First-principles data

r²SCAN predicts that a symmetric Σ9 (221)[11̄0] tilt boundary with Co-for-Al substitution in RuAl (CsCl prototype) (3.75 solutes per nm² of boundary) has a shortest Co-Ru distance of 2.32 Å, a shortest Co-Al distance of 2.71 Å, a Bader charge of the Co solute of -0.08 e, an expansion normal to the boundary, relative to the clean one of -0.03 Å and a magnetic moment of the Co solute of 1.96 μB.